Computed values

With r2SCAN, we obtain for orthorhombic MoIr5 in Cmmm (P = 16 GPa) a longest Ir–neighbour distance in the first coordination sphere of 2.776 angstrom and a relative volume change of -3.947 %.
With r2SCAN, we obtain for orthorhombic VIr (-1.5% [100] uniaxial strain) a longest Ir–neighbour distance in the first coordination sphere of 2.950 angstrom and a mean strain normal to the load axis of 0.507 %.
With r2SCAN, we obtain for orthorhombic Ta3Ir5 in Amm2 a longest Ir–neighbour distance in the first coordination sphere of 2.891 angstrom.
With r2SCAN, we obtain for B19 WIr in Pmma ((100)-plane biaxial strain: +1.5%) a longest Ir–neighbour distance in the first coordination sphere of 2.852 angstrom and a strain along the (100) plane normal of -0.956 %.
Calculations on orthorhombic IrAl5 in Pmmm ((010)-plane biaxial strain: +1.6%) with r2SCAN yield a longest Ir–neighbour distance in the first coordination sphere of 2.907 angstrom and a strain along the (010) plane normal of -1.464 %.
With r2SCAN, we obtain for monoclinic Ir5RhSi4 in C2/m ((001)-plane biaxial strain: +1.2%) a longest Ir–neighbour distance in the first coordination sphere of 2.962 angstrom and a strain along the (001) plane normal of -0.665 %.
With PBEsol, we obtain for B19 MoIr in Pmma (-1% biaxial strain in the (001) plane) a longest Ir–neighbour distance in the first coordination sphere of 2.789 angstrom and a strain along the (001) plane normal of 0.637 %.
With HSE06, we obtain for CoSb2-type iridium pernitride (-2.4% [010] uniaxial strain) a longest Ir–neighbour distance in the first coordination sphere of 2.075 angstrom and a mean strain normal to the load axis of 0.318 %.
Calculations on Ti3CoIr2Al6 in Cmmm (at 10 GPa) with r2SCAN yield a longest Ir–neighbour distance in the first coordination sphere of 2.861 angstrom and a relative volume change of -5.556 %.
With r2SCAN, we obtain for orthorhombic TiIr in Cmmm ((001)-plane biaxial strain: +0.75%) a longest Ir–neighbour distance in the first coordination sphere of 3.092 angstrom and a strain along the (001) plane normal of -0.451 %.
With r2SCAN, we obtain for Y2Ir2In in Immm (-1.5% biaxial strain in the (100) plane) a longest Ir–neighbour distance in the first coordination sphere of 3.252 angstrom and a strain along the (100) plane normal of 1.535 %.
With r2SCAN, we obtain for monoclinic IrRhPt10 in C2/m ((001)-plane biaxial strain: +1.5%) a longest Ir–neighbour distance in the first coordination sphere of 2.808 angstrom and a strain along the (001) plane normal of -1.989 %.